Computed values

r2SCAN+rVV10 predicts that a loss peak (mostly the bend of OH bonded to Al and Si) in the infrared difference spectrum (after less before, reacting groups only, field normal to the surface, 20 cm-1 line width) of the step Al-O-H* + HfCl4 → Al-O-HfCl3* + HCl (earlier: AlMe3 monomer binds at O-H and loses Me as CH4, then H2O replaces the grafted group's Me with OH, releasing CH4 (twice)) on SiO2(101) (α-cristobalite, 4.9 single silanols/nm²) (1.6 nm² surface cell) (remark: such values missed their lab check in r2SCAN+rVV10; the product may have lower forms) has a harmonic normal-mode frequency of 1147 cm⁻¹.